First-principles data

[sX-LDA] Sr3As2 (strontium arsenide) (Immm), (010) slab, 6.0 Å film: electron affinity (EA) = 2.6 eV
[r2SCAN+SOC] ordered Ba0.2Ca0.8Se (C2/m) (remark: doubtful: it includes the strain energy of another functional's geometry): E_f = -2.3 eV per atom